crystal  space group  case  method  remark  defect formation energy at mid-gap [eV]  stable charge state q at midgap EF [e]  defect formation energy ΔHD,q (q = +1, EF = EV) [eV]  defect formation energy ΔHD,q (q = 0, EF = EV) [eV]  defect formation energy ΔHD,q (q = -1, EF = EV) [eV]
ordered Hf0.5Zr0.5O2  No. 65  F on the O site (F_O), occupying the 4g lattice site, whose first shell has 1 hafnium and 2 zirconium atoms at 2.10 Å on average, with atoms taken from and returned to the pure elements  HSE  a lower state may be missing; not checked against measurements  -1.03  1  -3.69  1.42  6.67